Calculated properties

crystal	symmetry	system	theory	remark	a_iso(¹¹⁹Sn) [MHz]	axial component b of the tin-119 hyperfine tensor (A∥ = A_iso + 2b) [MHz]
tetragonal rutile tin dioxide	-	Rh-for-Sn substitution (Rh_Sn), charge 0, spin 1/2, about D2h symmetry, nucleus: Sn with 6 O at 2.06 to 2.07 Å, 3.7 Å from the atom with the most spin, mean of 4 alike	HSE	the isotropic part lacks core polarization	5.45	0.36
monoclinic hafnium oxide	P21/c	Sn–W complex (Sn_Hf–W_Hf), charge +1, spin 1/2, about C1 symmetry, nucleus: Sn with 6 O at 2.02 to 2.17 Å, part of the defect, 3.65 Å from the atom with the most spin	r2SCAN on HSE06 geometries	the isotropic part lacks core polarization	-129	-2.44
quartz (silica)	P3221	Al–Sn complex (Al_Si–Sn_Si), charge +1, spin 1, about C1 symmetry, nucleus: Sn with 4 O at 1.87 to 2.05 Å, part of the defect, 2.05 Å from the atom with the most spin	PBEsol on HSE06 geometries	HSE06, which gave the structure, may spread the hole too far; the isotropic part lacks core polarization	104	3.09